Simulation summary

HfZrO4 [Pc], Mg on Hf's site next to a vacancy of O, on the O site with 2 Hf + 2 Zr neighbours at a mean 2.19 Å, net spin 1 μB at charge -1 and 0 μB at charge -2, in a metastable form at charge -1 by r²SCAN (remark: the host also self-traps holes; such energies were too low in their lab check) => classical (Franck-Condon) emission energy for radiative hole capture at charge -2 2.72 eV, E_opt (vertical), hole photoionization to the valence band from charge -1 4.37 eV
beta-Ga2O3 [C2/m], S_O defect, 3-fold Ga-coordinated O site, mean distance 1.91 Å, total magnetic moment 1 μB for q = +3 and 0 μB for q = +2 by r²SCAN (remark: one charge is never the lowest (negative U); one charge would lose its carrier to a band; such energies were too low in their lab check) => vertical luminescence energy for conduction-band electron capture, initial defect charge +3 2.15 eV
c-Si, Ge_Si-C_i associate, total magnetic moment 1 μB for q = +1 and 0 μB for q = 0 by HSE06 (remark: such energies were too low in their lab check) => vertical luminescence energy for conduction-band electron capture, initial defect charge +1 0.71 eV, E_opt (vertical), electron photoionization to the conduction band from charge 0 0.92 eV, classical (Franck-Condon) emission energy for radiative hole capture at charge 0 0.22 eV, E_opt (vertical), hole photoionization to the valence band from charge +1 0.43 eV
wurtzite AlN [P63mc], Ti on Al's site next to interstitial H, net spin 0 μB at charge 0 and 1 μB at charge -1 by HISS (remark: such values missed their lab check) => vertical luminescence energy for conduction-band electron capture, initial defect charge 0 1.46 eV, E_opt (vertical), electron photoionization to the conduction band from charge -1 3.15 eV, classical (Franck-Condon) emission energy for radiative hole capture at charge -1 3.47 eV, E_opt (vertical), hole photoionization to the valence band from charge 0 5.16 eV